Calculated properties

formula  system  functional  remark  result
Ru(0001) surface with a monolayer of hydrogen adsorbed at fcc hollow sites  surface Ru atom (bonded to 2 H and 9 Ru, and to F of the adsorbate; level with the adsorbate-free surface's top heavy atom) beside reacted ClF3 (split into ClF2 (on Ru) and F (on Ru)), 0.99 nm⁻² coverage  PBEsol ΔSCF on r2SCAN+rVV10 geometries  its lab check passed, but had no case like this; other products may be lower  core-level Ru 3d5/2 binding energy (from the Fermi level, calibrated to one measured line) 280.06 eV; core-level Ru 3d5/2 binding-energy shift (relative to the substrate's own line) 0.06 eV
pristine RuAl(110)  surface Ru atom (bonded to H, 6 Al and 4 Ru; level with the adsorbate-free surface's top heavy atom) beside intact adsorbed SiMe3(NMe2), 1.00 nm⁻² coverage  r2SCAN ΔSCF on r2SCAN+rVV10 geometries  its lab check passed, but had no case like this; its calibration, in a metal, may not carry over  core-level Ru 3d5/2 binding energy (from the Fermi level, calibrated to one measured line) 278.60 eV